- GeHf<sub>2</sub>Ru (P2<sub>1</sub>/m, no. 11): DFT (PBEsol) lowest optical phonon at the zone centre (negative if imaginary) 66.42 cm⁻¹
- ordered Ba<sub>0.5</sub>Sr<sub>0.5</sub>Cd (R3m, no. 160): MACE-MPA-0 (machine-learned potential) lowest optical phonon at the zone centre (negative if imaginary) 56.79 cm⁻¹